Simulation summary

compound & symmetry & case & theory & result \\
\hline
triclinic Hg$_8$Cd$_7$MoTe$_8$S$_8$ & P1, #1 & - & r²SCAN+rVV10 & V/N 29.6 Å^3/atom \\
triclinic MnAl$_7$Ti$_8$N$_{16}$(312) & P$\bar{1}$, #2 & - & DFT (r2SCAN) & work function φ 2.83 eV \\
MgCdTeSe & R3m & element: Cd & DFT (r2SCAN) & average screening contribution to the Cd 3d5/2 shift 0.93 eV \\
ThIrSi3 & I4mm & (110) surface & DFT (r2SCAN) & γ$_{surf}$ 1.46 J m⁻² \\